Calculated properties

At the HSE06 ΔSCF on r²SCAN+rVV10 geometries level, a Cl atom (bonded to Ti; one of 3 alike) of intact adsorbed TiCl4 on fluorinated monoclinic HfO2(-111), with 18.3 F per nm² (coverage 0.76 per nm²) (remark: not checked against measurements; the surface is metastable, as it has a lower form; partly dissociated, with a bond stretched by over 18%; a bond of the surface opens) shows a Cl 2p3/2 XPS chemical shift referenced to the Cl atom bonded to Ti in the free TiCl$_{4}$ molecule of -1.05 eV.